First-principles data

Ru at an interstitial site in α-Al2O3 (charge +1, spin 1/2, about Ci symmetry, nucleus: O with 4 Al at 1.86 to 2.06 Å and 1 Ru at 2.23 Å, 2.23 Å from the atom with the most spin, mean of 2 alike) was studied in DD-PBE0 on HSE06 geometries (remark: the sign means little, as η is near 1), where its ¹⁷O quadrupole coupling constant equals 1.50 MHz.